Simulation summary

formula; case; functional; remark; result
isolated slab with 4 metal-atom layers built from bulk P42/nmc ZrO2 in the (110) orientation; symmetry-restricted bare slab, Miller indices for a 3.6 × 3.6 × 5.2 Å cell; one-shot HSE06 on r2SCAN+rVV10 orbitals and geometries; "not checked against measurements; keeps its phase only while its symmetry is held; the k-mesh can miss a band edge"; electron affinity (from the bulk band edge, mean of both faces) 3.10 eV
free-standing Hf0.5Zr0.5O2 slab (parent phase: antipolar orthorhombic Pbca, orientation: (100), cation layers: 2); pristine surface, alternating planes of hafnium and zirconium, indexed using lattice parameters 10.0, 5.2 and 5.1 Å; r2SCAN+rVV10; "not checked against measurements; the k-mesh can miss a band edge"; electron affinity (from the bulk band edge, mean of both faces) 2.91 eV
a free-standing (111) film of 3 cation layers cut from polar orthorhombic (Pca21) HfO2; polar axis c, 1×2 cell, with 1 × (O²⁻ added on the positive face and O²⁻ taken off on the negative face) per 90 Å² cell; HSE06 on r2SCAN+rVV10 geometries; "not checked against measurements; the k-mesh can miss a band edge"; "electron affinity (from the bulk band edge, polarization's positive face) 2.08 eV; electron affinity (from the bulk band edge, polarization's negative face) 1.85 eV"